First-principles data

formula  symmetry  theory  elastic Debye temperature [K]
Ag2Al7Ca2La  #166  PET-OMAD-S (machine-learned potential)  347.4
Ra2TeH2  I4/mmm  PBEsol  169.8
GeInLa3  #69  PET-MAD-S 1.6 (machine-learned potential)  208.9
NiSi2Sr  #160  PBEsol  392.9